MgZnGe (space group P6_3/mmc, no. 194) by DFT (PBEsol) -> volume per atom 18.2 A^3/atom
TiMo2Ru3 (space group P-6m2, no. 187) by SevenNet-0 (machine-learned potential) -> formation energy -0.12 eV per atom
ordered Ta1.5Nb0.5O5 (space group Cm, no. 8), under biaxial strain of +1.6% in the (001) plane, other dimensions fixed by DFT (PBEsol) (remark: doubtful) -> electron band mass 0.42 m_0
Hg3S2Se (space group P6_3mc, no. 186), biaxially strained by +1% in the (0001) plane by DFT (r2SCAN) -> a 4.299 Å, cell parameter along the c axis 20.72 Å, theoretical density 7.458 g cm⁻³, mean NN distance 2.601 Å, minimum first-shell distance around S 2.580 Å, maximum first-shell bond length around sulfur 2.598 Å
Cu2CdSiTe4 (space group Ama2, no. 40), +4.5% shear deformation between [100] and [010] by LAK -> computed E_gap 0.75 eV
In2Ga5P5Sb2 (space group R3m, no. 160), external pressure of 1 GPa by PET-OMAD-S (machine-learned potential) -> volume per atom 23.5 A^3/atom
Cs2SI2Br4 (space group I4/mmm) by DD-r2SCANH -> computed Eg^dir 2.824 eV
ordered CoGa0.8Al0.2 (space group P4/mmm, no. 123) by PET-OMat-S (machine-learned potential) -> volume per atom 11.9 A^3/atom